We ran r²SCAN on rhombohedral Cd₂SnSF₄ (R3̄m, No. 166) and found that its computed E_g is 2.15 eV.
We ran r²SCAN on rhombohedral Mg₂TiO₃ (R3m, No. 160) and found that its computed E_g is 1.21 eV.
We ran HSE on 1T-TiS₂ (P3̄m1, No. 164) and found that its computed E_g is 0.62 eV. As measured, it has a band gap of 0.2 eV (approximate, degenerate semiconductor).
When calcite-type MgCO₃ is calculated with HSE, the computed E_g is 7.19 eV.
When zinc-blende GeSi (start: r²SCAN) is calculated with GW (G₀W₀@r2SCAN), the computed E_g is 1.25 eV. When Si0.5Ge0.5 (alloy, amorphous) is measured, the optical gap is 1.43 eV (film, hydrogenated a-Si,Ge:H, about 50 at.% Ge, magnetron sputtered, Tauc plot).
We ran HSE on rhombohedral HgCdSeS (R3m, No. 160) and found that its computed E_g is 0.69 eV.
When rhombohedral KNb₂N₃ (R3̄m, No. 166) is calculated with r²SCAN, the computed E_g is 0.00 eV.
We ran r²SCAN on cubic TlLaCu₆Al₈O₂₄ (Pm3̄, No. 200) and found that its computed E_g is 1.47 eV.